Calculated properties

- NH4Sb(PO4)F·H2O in P-1, no. 2: r2SCAN+rVV10 CBM effective mass 1.10 m_e
- CdVI4 in C2/m: r2SCAN+U+rVV10 electron effective mass along a direction 6° from [001] 0.41 m_e, electron effective mass along the b axis 0.56 m_e, me* at 6° from the (100) plane normal 2.5 m_e
- Y2MgZr in P4/mmm: DFT (r2SCAN) (remark: metallic, and in good metals electrons carry most of the heat) ratio of bulk to shear moduli (K/G) 1.68, longitudinal sound velocity 4.40 km/s, transverse sound velocity 2.54 km/s, average sound velocity 2.82 km/s, TD 276 K, lower limit of lattice thermal conductivity 0.57 W m⁻¹ K⁻¹
- Sr2NiSn8 in P4/mmm: DFT (r2SCAN) ⟨q_Bader⟩(Sr) 1.28 e, ⟨q_Bader⟩(Ni) -0.34 e, ⟨q_Bader⟩(Sn) -0.28 e